First-principles data

With PBEsol, we obtain for Cs₄ZnPAs in R3m, #160 an orientationally averaged effective hole mass (harmonic average) of 1.055 mₑ.